tetragonal VMn$_3$Co$_4$ in I4/mmm / DFT-r2SCAN / ⟨ε$_2$^inter⟩ (800–2500 nm) 45
trigonal YScAg$_2$Sn$_2$ in P3m1 / DFT-r2SCAN / ⟨ε$_2$^inter⟩ (800–2500 nm) 15
tetragonal MnFe$_2$Co$_3$ in P4/mmm / DFT-r2SCAN / ⟨ε$_2$^inter⟩ (800–2500 nm) 27
Nb5Mn4Fe in P4/mmm / DFT-r2SCAN / ⟨ε$_2$^inter⟩ (800–2500 nm) 30
hexagonal YbIr$_3$B$_2$ in P6/mmm / DFT-r2SCAN / ⟨ε$_2$^inter⟩ (800–2500 nm) 22
rhombohedral LaCo$_3$Si$_7$ in R-3c / DFT-r2SCAN / ⟨ε$_2$^inter⟩ (800–2500 nm) 21
orthorhombic SrIn$_3$Sn in Cmcm / DFT-r2SCAN / ⟨ε$_2$^inter⟩ (800–2500 nm) 25
Mg4Ag3Bi in R-3m / DFT-r2SCAN / ⟨ε$_2$^inter⟩ (800–2500 nm) 39
orthorhombic MgPd$_3$Au$_2$ in Cmmm / DFT-r2SCAN / ⟨ε$_2$^inter⟩ (800–2500 nm) 31
tetragonal ordered Mg$_{0.5}$Zn$_{0.5}$Ru in P4mm / DFT-r2SCAN / ⟨ε$_2$^inter⟩ (800–2500 nm) 24
ScTiAl2 in P4/mmm / DFT-r2SCAN / ⟨ε$_2$^inter⟩ (800–2500 nm) 31
Sc4InN2S in P-6m2 / DFT-r2SCAN / ⟨ε$_2$^inter⟩ (800–2500 nm) 14